First-principles data

HSE12s predicts that SrRhCoO6 (P312) has a maximum spin magnetic moment on a single atom of 1.051 μB. DFT (r2SCAN) gives Ta2Rh2GaAl (Amm2) an average volume per atom of 15 Å³/atom. DFT (PBEsol) gives Ag7Al3 (P-1) an average volume per atom of 16 Å³/atom. BLYP gives the point defect Ni_Ga in 2H-GaP (1 in 18) (remark: doubtful: it includes the strain energy of another functional's geometry) a substitutional energy of 1.5 eV. hybrid DFT (HSE06) gives the neutral point defect Oᵢ in La₆CO₅ (C2/m, no. 12) (36-atom cell, from the pure elements) (remark: doubtful: it includes the strain energy of another functional's geometry) a formation energy of -4.0 eV. PET-OMat-S (machine-learned potential) gives Ni₂Pt₃Co₂ (R3m, no. 160) a bulk modulus B of 212 GPa. hybrid DFT (HSE06) predicts that the point defect Se_As in Ga₃InP₃As (R3m, no. 160) (1 in 4) has a calculated largest spacing between adjacent energy levels near the Fermi level of 1.407 eV and a calculated energy separation between the highest filled and lowest empty states of 0.000 eV. HSEsol gives Ni₃Rh (Pm3̄m, no. 221) an electronic density of states near the Fermi level (within about 0.2 eV) of 0.461 states/eV per atom, a spin polarization near the Fermi level of -60.90 % and a maximum spin magnetic moment on a single atom of 1.109 μB. TM predicts that the neutral point defect Pᵢ in Pt₃CaP (I4mm, no. 107) (25-atom cell, from the pure elements) (remark: doubtful: it includes the strain energy of another functional's geometry) has a formation energy of 1.4 eV. HISS gives SnNiSb (R3̄m, no. 166) an electronic density of states near the Fermi level (within about 0.4 eV) of 0.362 states/eV per atom. MACE-MPA-0 (machine-learned potential) gives the (100) facet of Mn₂YGeSi (I4mm, no. 107) (7.7 Å film) a specific surface energy of 1.7 J/m2. hybrid DFT (HSE06) predicts that the point defect Zr_Ca in Au₄Y₂MgCa (R3̄m, no. 166) (1 in 4) (remark: doubtful: it includes the strain energy of another functional's geometry) has a substitutional energy of 0.3 eV. DFT (r2SCAN) gives the point defect Sc_Nb in β-Nb₂C (1 in 18) an electronic density of states near the Fermi level (within about 0.4 eV) of 0.505 states/eV per atom. hybrid DFT (HSE06) predicts that the (110) facet of Ag₂Pd₅ (C2/c, no. 15) (9.0 Å film) has a calculated band gap of 0.0 eV. DFT (PBEsol) gives Cu₆Ag (R3̄, no. 148) an electronic density of states near the Fermi level (within about 0.4 eV) of 0.300 states/eV per atom. MS-PBEl gives the (110) surface of YbVO4 (I41/amd) (9.9 Å film) (remark: doubtful; 4f levels left out) a VBM depth below vacuum of 7.7 eV. HSE12 gives Ag₂Ba₂SeTeF₂ (P4mm, no. 99) a calculated band gap of 2.5 eV. PET-OMAD-S (machine-learned potential) gives the (100) facet of Al₂GaCu₅ (I4/mmm, no. 139) (6.3 Å film) a specific surface energy of 1.1 J/m2. optB88-vdW predicts that the point defect Bi_Ge in CuNi₅Ge₂ (Pbam, no. 55) (1 in 8) has an electronic density of states near the Fermi level (within about 0.4 eV) of 0.547 states/eV per atom. WC predicts that CsCl-type AlRu has an electronic density of states near the Fermi level (within about 0.4 eV) of 0.757 states/eV per atom. PBEsol+D3 gives chalcopyrite InCuSe₂ (I4̄2d, no. 122) a calculated energy separation between the highest filled and lowest empty states of 0.000 eV. DFT (r2SCAN) gives Ir₂NpSi₂ (P4/nmm, no. 129) (remark: not the ground state) an electronic density of states near the Fermi level (within about 0.4 eV) of 0.778 states/eV per atom, a spin polarization near the Fermi level of 45.39 % and a maximum spin magnetic moment on a single atom of 3.526 μB. r2SCAN+rVV10 predicts that the point defect Rh_Fe in epsilon-FeSi (P2₁3, no. 198) (1 in 32) has a total magnetic moment per cell of 33.03 μB and a maximum spin magnetic moment on a single atom of 1.812 μB. AM05 predicts that the point defect Re_Ag in L12 AgPt₃ (1 in 8) has an electronic density of states near the Fermi level (within about 0.4 eV) of 0.948 states/eV per atom.